## UCr₂K₂Se₆ in C2/m, no. 12
r2SCAN+rVV10 results
effective mass of electrons along the crystallographic a axis: 0.75 mₑ
electron effective mass along the b axis: 0.85 mₑ
effective mass of electrons along the ab-plane normal: 7.2 mₑ

## Zn₂BaF₆ in C2/m, no. 12
r²SCAN results
compression modulus: 56 GPa